First-principles data

r2SCAN predicts that the (12-30) CaLa4Si3O13 surface [P63] (remark: perhaps lowered by a distortion) has an E_surf of 1.3 J/m².